With LAK on r2SCAN geometries, we obtain for an In atom (bonded to 5 O; 3.82 Å from the defect) at interstitial H (charge -1; as H on metal; nearest metals Zn at 1.6 Å, Zn at 1.8 Å, In at 2.7 Å, In at 2.7 Å and Zn at 3.2 Å) in InGaZnO$_4$ in the amorphous state (remark: such values missed their lab check, which had only other elements; a learned potential made the glass; usually not the lowest form at this charge; includes a lasting rearrangement of the glass) a quadrupole coupling C_Q of ¹¹⁵In of 255 MHz.